Simulation summary

EtCpH* on Ru(0001), EtCpH: 1-ethylcyclopentadiene by rev-vdW-DF2 → zero-point energy change on adsorption (ΔZPE) -0.05 eV, net QTAIM charge on the adsorbate -0.35 e, adsorption-induced work function change at a coverage of one adsorbate per 1.02 nm² -1.16 eV, highest adsorbate normal-mode frequency (harmonic approximation) 3070 1/cm